Calculated properties

r²SCAN on HSE06 geometries run on c-In₂O₃, interstitial N atom (Nᵢ), defect charge +2, electron spin 1/2, point symmetry ~C1 finished: total net spin on indium atoms = 0.02 electrons, total net spin on nitrogen atoms = 0.63 electrons, total net spin on oxygen atoms = 0.35 electrons
PBEsol on HSE06 geometries run on zinc-blende InP, Si–vacancy complex (Si_In–V_P), Q = +1, S = 1/2, point group ~Cs finished: total net spin on indium atoms = 0.21 electrons, total net spin on phosphorus atoms = 0.36 electrons, total net spin on silicon atoms = 0.44 electrons